Simulation summary

1. gas-phase dissociative ionization e⁻ + HfCpF2 → HfCpF + F⁺ + 2 e⁻: r²SCAN-D4//ωB97X-D3(BJ) (remark: not checked against measurements) thermochemical threshold energy at 0 K 24.43 eV